At the evGW@r2SCAN level, GaBP$_{2}$ in #160 (ε$_{biax}$ = +1% in the (0001) plane) shows a calculated band gap of 1.46 eV.